First-principles data

AgPN2 (I-42d) by HSE -> magnetic moment per atom 0.00 μB/atom
B2O3 (Pbcn) by r2SCAN0 -> magnetic moment per atom 0.00 μB/atom
tetragonal TiMn2Rh (P4/mmm, no. 123) by r²SCAN -> magnetic moment per atom 0.39 μB/atom
monoclinic PtSiSb2 (P21/c, no. 14) by r2SCAN+rVV10 -> magnetic moment per atom 0.00 μB/atom
tetragonal GeSiSe4 (P-42m, no. 111) by r2SCAN+rVV10 -> magnetic moment per atom 0.00 μB/atom
orthorhombic CrWN2 (Cmcm, no. 63) by r²SCAN -> magnetic moment per atom 0.00 μB/atom
monoclinic YbZnCl5 (C2/m, no. 12) by r²SCAN -> magnetic moment per atom 0.00 μB/atom
monoclinic ScPS4 (scandium thiophosphate) (C2/c, no. 15) by r2SCAN+rVV10 -> magnetic moment per atom 0.00 μB/atom